- orthorhombic Hf3Se (Cmcm), keeping the Ti3Se lattice: WC density of states within about 0.2 eV of the Fermi level 0.436 states/eV per atom